First-principles data

Compound	Symmetry	Case	Method	Remark	Result	experimental value
WGeSi	C2/m	under biaxial strain of +2.4% in the (010) plane	LAK	-	electronic DOS in a window of about ±0.4 eV centered on the Fermi energy 0.161 states/eV per atom	-
Ba₃Si₆N₂O₁₂	P3̄	-	PBE	-	CBM effective mass 0.48 mₑ	-
Pd₂Se₃S	P2₁	-	r2SCAN	-	electronic DOS in a window of about ±0.4 eV centered on the Fermi energy 0.218 states/eV per atom	-
SrZrC₂I₂	Cm	under biaxial strain of +2.4% in the (001) plane	PBE+D3(BJ)	-	electronic DOS in a window of about ±0.2 eV centered on the Fermi energy 0.335 states/eV per atom; energy difference ΔE with respect to the unstrained lattice 7.183 meV/atom; ⟨σ_∥⟩ (tension positive) 1.967 GPa	-
Ta2Nb2CN3	P-6m2	-0.8% biaxial strain in the (0001) plane	SevenNet-l3i5 (machine-learned potential)	-	energy difference ΔE with respect to the unstrained lattice 1.668 meV/atom; ⟨σ_∥⟩ (tension positive) -3.115 GPa	-
Pb₂GeSi	R3m	-	PET-OMat-S (machine-learned potential)	-	softest optical mode frequency at q = 0 (negative if unstable) 36.94 1/cm	-
In₂GaSeS₃	P3m1	-	PBE+D3	-	calculated band-gap energy 0.0 eV	-
Sc₂BiFeO₆	Cm	+2% biaxial strain parallel to (001), zero out-of-plane strain	PBEsol	-	maximum site-projected spin moment 3.834 μB; energy difference ΔE with respect to the unstrained lattice 4.360 meV/atom; ⟨σ_∥⟩ (tension positive) 2.362 GPa	-
anatase TiO₂	I4₁/amd	-	GFN1-xTB (tight binding)	-	energy relative to the C2/m phase 76.28 meV/atom	-
Fe₅Mn₄Pt	P4/mmm	-	PET-OMat-S (machine-learned potential)	-	volume 12 A^3/atom	-
ScGaN₂	C2	-	PBE	-	volume 11 A^3/atom	-
orthorhombic Ca₂Si	Pnma	-	PBEsol	-	volume 27 A^3/atom	-
CrSi	P213	+3% biaxial strain in the (001) plane, other dimensions held	PET-OMAD-S (machine-learned potential)	-	energy difference ΔE with respect to the unstrained lattice 28.52 meV/atom; ⟨σ_∥⟩ (tension positive) 12.11 GPa	-
Rh₆AgNi	P6̄m2	-	MACE-MPA-0 (machine-learned potential)	-	volume 14 A^3/atom	-
CoCu	P6̄m2	-	optB86b-vdW	-	volume 11 A^3/atom	-
Ti₂TaVC₄	C2/m	-4.5% biaxial strain parallel to (001), zero out-of-plane strain	PBE	-	electronic DOS in a window of about ±0.2 eV centered on the Fermi energy 0.324 states/eV per atom	-
MgZnO₂	Pmn2₁	+1% strain applied along the [010] axis	PBE+D3(BJ)	-	harmonic mean of the directional hole effective masses 0.945 mₑ; energy difference ΔE with respect to the unstrained lattice 0.177 meV/atom; σ_uniaxial (tensile > 0) 0.575 GPa	-
TlBr	F4̄3m	keeping the TlCl lattice	PBE	-	CBM effective mass 0.65 mₑ	unstrained TlBr (Pm-3m): electron mass 0.52 m_e (polaron mass, low temperature, cyclotron resonance)
fluorite-type CoSi₂	Fm3̄m	-	LDA	-	C44 96.89 GPa; Poisson's ratio (Voigt–Reuss–Hill average) 0.328; longitudinal wave velocity of the polycrystalline aggregate 7.648 km s⁻¹; aggregate shear-wave velocity V_S 3.871 km s⁻¹; Debye temperature from elastic constants 559.4 K	C44 84 GPa (single crystal, 298 K, ultrasonic), Debye temperature 520 K (calorimetric, low-temperature specific heat)
Al₂TaNbO₈	Cm	-	HSE06@PBE	-	calculated smallest valence-to-conduction band gap at the same k-point 5.018 eV	-
Rb4CoAuC4	P-3m1	-	MACE-MPA-0 (machine-learned potential)	without LO-TO splitting	top zone-centre optical mode 1743 1/cm	-
Co₅Ge₂Si₃	P4/mmm	at 6 GPa	r2SCAN	-	calculated band-gap energy 0.0 eV	-
TiWO₅	I4mm	keeping the NbWO₅ lattice	PBEsol	-	calculated band-gap energy 0.7 eV	-
defect chalcopyrite ZnGa₂S₄	-	-	PBE+D3	-	volume 21 A^3/atom	-